First-principles data

Rh replacing Hf in tetragonal hafnia was studied in r2SCAN meta-GGA (remark: this charge state isn't settled), where its distance from the Rh atom to its nearest neighbour, O (charge +7) equals 1.86 Å, its displacement of the Rh atom from the lattice site (charge +7) equals 0.18 Å, its distance from the Rh atom to its nearest neighbour, O (charge +6) equals 1.84 Å, its displacement of the Rh atom from the lattice site (charge +6) equals 0.46 Å, its distance from the Rh atom to its nearest neighbour, O (charge +2) equals 1.89 Å and its displacement of the Rh atom from the lattice site (charge +2) equals 0.30 Å.